Simulation summary

α-cristobalite SiO2(101) with 4.9 single silanols per nm², band of the Si-O stretch of OH bonded to Hf and Si (one mode per cell) at the reacting site after the step Ge-O-H* + HfCl4 → Ge-O-HfCl3* + HCl (earlier: GeCl4 binds at O-H and loses Cl as HCl, then H2O replaces the grafted group's Cl with OH, releasing HCl (three times)), 1.6 nm² cell by r2SCAN+rVV10 (remark: such values missed their lab check in r2SCAN+rVV10; the product may have lower forms; less sure, as it couples to atoms that were held) => harmonic frequency ω 795 1/cm, harmonic frequency of the deuterated isotopologue (D replacing H) 786 1/cm
argutite (GeO₂), Ge-site Zn (ZnGe), charge 0, spin 1, about Cs symmetry, nucleus: O with 2 Ge at 1.95 to 1.97 Å and 1 Zn at 2.09 Å, with the most spin by r2SCAN on HSE06 geometries (remark: in a test radical the isotropic part was over 25% off the all-electron value) => ¹⁷O isotropic hyperfine coupling constant -32.9 MHz, electron–nuclear dipolar coupling constant T for ¹⁷O (A∥ = A_iso + 2T) -19.2 MHz
Ge(111) with a monolayer of Br (one on each outermost Ge atom), etch step Br2(g) → Br (on a further Br) + Br (on the site's neighbour Br and a further Br), with none of the surface's bonds parted (the first reaction of Br2 near the Ge-Ge back bond of (*Ge)3GeBr), lateral cell size: 1.25 nm² by HSE06-D3(BJ)//r2SCAN+rVV10 (remark: r2SCAN+rVV10 missed its lab check on barriers; a lower path may exist; another bond may react more easily) => reaction barrier measured from the adsorbed initial state 2.37 eV, ETS (relative to separated reactants) 2.11 eV, backward activation energy Ea,b 0.36 eV, effective barrier (largest energy rise from an earlier to a later state along the pathway) 2.37 eV
saddle point for the gas-phase RuOF₄ + HCOOH → RuO(HCOO)F₃ + HF protonolysis reaction, singlet PES by ωB97X-V => bond-breaking Ru···F distance 2.76 Å, MBO(Ru–F) for the breaking bond 0.17, bond-breaking H···O distance 1.61 Å, MBO(H–O) for the breaking bond 0.12, bond-forming Ru···O distance 1.94 Å, Mayer bond order of the developing ruthenium–oxygen bond 0.77